## CsRbAl$_2$F$_8$ (R$\bar{3}$)
r²SCAN results
m*$_{DOS}$ (electrons): 0.56 mₑ
N$_c$ at 300 K: 1.1e+19 cm^-3
energy separation to the next conduction band: 2.36 eV
effective mass of a hole (m*$_h$): 13 mₑ
hole density-of-states effective mass: 22 mₑ
N$_v$ at 300 K: 2.7e+21 cm^-3

## Yb3Cu2O4Br2 (I4/mmm)
r²SCAN+rVV10 results
current spin polarisation P: 39 %

## C$_{12}$H$_7$FO$_3$ (P$\bar{1}$)
r²SCAN+SOC results
valence-band spin splitting: 0.00 meV
valence-band spin-splitting coefficient α: 0.00 eV Å
spin-orbit-induced spin splitting in the conduction band: 0.00 meV
CB spin-splitting coefficient α: 0.00 eV Å

## Se (C2/m)
r²SCAN+rVV10 results
hole density-of-states effective mass: 1.3 mₑ
N$_v$ at 300 K: 3.6e+19 cm^-3
energy separation between the two highest valence bands: 0.35 eV

## Na$_2$CaHfH$_8$ (I$\bar{4}$)
HSE06 results
calculated smallest valence-to-conduction band separation at the same k-point: 4.11 eV
calculated SOC-corrected band gap: 3.48 eV
calculated minimum direct band gap with spin-orbit coupling: 4.10 eV

## MoCoNi$_6$ (Amm2)
r²SCAN results
V/N: 11 Å3/atom

## Nb6O13 (C2/m)
r²SCAN results
bulk elastic modulus: 175 GPa

## CdAl2SiO6 (C2/c)
r²SCAN results
V$_{zz}$ at the Si nucleus: -2.09 ×10²¹ V/m²
silicon electric field gradient (EFG) asymmetry parameter: 0.34

## Rh$_3$ZnGa$_2$ (P$\bar{3}$m1)
r²SCAN results
V$_{zz}$ at the Zn nucleus: -0.45 ×10²¹ V/m²
zinc electric field gradient (EFG) asymmetry parameter: 0.00
magnitude of C$_Q$(Zn): 1.34 MHz
highest NQR transition frequency for Zn: 0.402 MHz
V$_{zz}$ at the Ga nucleus: 0.52 ×10²¹ V/m²
gallium electric field gradient (EFG) asymmetry parameter: 0.00

## Sr$_5$NpN$_5$ (C2)
r²SCAN results
heat of formation: -1.0 eV/atom

## CaMgGe$_2$ (Pnma)
r²SCAN results
Ge 4s PDOS per atom integrated over occupied states: 1.6
centroid of the occupied Ge 4s PDOS (E$_F$ = 0): -8.96 eV
Ge 4p PDOS per atom integrated over occupied states: 3.6
centroid of the occupied Ge 4p PDOS (E$_F$ = 0): -3.15 eV

## YScS3 (Pnma)
HSE06 results
calculated energy band gap: 1.1 eV

## RbAgFe2Cl8 (C2/m)
r²SCAN+U+rVV10 results
energy above the ground-state hull: 24 meV/atom
crystal density: 2.88 g/cm3

## MgNiRhSn (F$\bar{4}$3m)
r²SCAN results
C11: 148 GPa
C12: 145 GPa
C44: 85.9 GPa

## LaSc2O4 (Cmcm)
r²SCAN results
luminous transmittance of a 10 nm thick film: 91 %
energy width ΔE of the hyperbolic window: 0.37 eV
mean interband ε″ (800–2500 nm): 8.4

## NbSi (Cmcm)
r²SCAN results
mean Nb Bader volume: 14.6 Å^3
mean Si Bader volume: 16.1 Å^3

## La$_3$Ni$_2$Ru$_2$P$_4$ (P$\bar{3}$m1)
r²SCAN results
C11: 195 GPa
C12: 111 GPa
C13: 88.1 GPa
C33: 184 GPa
C44: 69.0 GPa
C14: -3.3 GPa

## ThPtGa (P-62m)
r²SCAN results
worst-axis ρ$_{0λ}$: 40.4 ×10⁻¹⁶ Ω m²

## LaAuAs2 (P4/nmm)
r²SCAN results
calculated SOC-corrected band gap: 0.00 eV

## CoNi$_2$PdN (P4/mmm)
r²SCAN results
plasma energy: 3.63 eV
Fermi velocity v$_F$ (rms): 2.60 ×10⁵ m/s
electrical resistivity times electron MFP: 11.5 ×10⁻¹⁶ Ω m²
minimum plasma frequency: 3.53 eV
ω$_p$,max: 3.68 eV
ρλ along the most favorable axis: 11.3 ×10⁻¹⁶ Ω m²

## Ba$_3$Au$_2$In$_4$ (C2/m)
r²SCAN results
mean Ba Bader volume: 28.2 Å^3
mean Au Bader volume: 34.2 Å^3
mean In Bader volume: 31.9 Å^3

## Ag$_2$PbSeS (I4cm)
r²SCAN+rVV10 results
calculated smallest valence-to-conduction band separation at the same k-point: 0.77 eV
calculated SOC-corrected band gap: 0.28 eV

## La$_3$BeSbS$_7$ (P6$_3$)
r²SCAN shifted to the HSE06 gap results
calculated E$_{onset}$ − E$_g$: 0.44 eV
lowest photon energy with direct absorption coefficient α$_{dir}$ ≥ 10 μm⁻¹: 2.96 eV
589 nm absorption coefficient due to k-conserving transitions: 0.00 per μm
η$_{max}$ of an ideal 0.5 μm thick solar cell (direct transitions only): 9.2 %

## NbTe$_3$ (P2$_1$/m)
r²SCAN+rVV10 results
DOS(E$_F$) (with SOC): 0.23 per eV per atom

## ordered BaMg$_{0.5}$Zn$_{2.5}$ (P1)
r²SCAN results
intensity reflection coefficient at 450 nm: 56 %
intensity reflection coefficient at 550 nm: 58 %
intensity reflection coefficient at 633 nm: 61 %
intensity reflection coefficient at 650 nm: 61 %

## Cu3Au-type MnPd$_3$
r²SCAN results
bulk elastic modulus: 162 GPa

## SrAgIn$_2$Sn (I4mm)
r²SCAN results
V/N: 27 Å3/atom

## Sc$_4$RuPt$_3$ (I4/mmm)
r²SCAN results
bulk elastic modulus: 152 GPa

## V$_4$AgGaC$_2$ (P$\bar{6}$m2)
r²SCAN results
bulk elastic modulus: 176 GPa

## TiVMoO$_6$ (P4$_2$nm)
r²SCAN+U shifted to the HSE06 gap results
calculated E$_{onset}$ − E$_g$: 0.05 eV
lowest photon energy with direct absorption coefficient α$_{dir}$ ≥ 10 μm⁻¹: 1.81 eV
589 nm absorption coefficient due to k-conserving transitions: 6.4 per μm
η$_{max}$ of an ideal 0.5 μm thick solar cell (direct transitions only): 27.5 %

## MnFe$_2$Sn$_3$ (Cmmm)
r²SCAN results
energy width ΔE of the hyperbolic window: 0.00 eV
mean interband ε″ (800–2500 nm): 33

## Tl$_2$Ag$_2$HfSe$_4$ (C2/m)
r²SCAN+rVV10 results
hole effective mass along the b axis: 0.43 mₑ
m$_h$ at 3° to the (100) plane normal: 0.71 mₑ
valence-band hole effective mass at an angle of 3° to c: 1.7 mₑ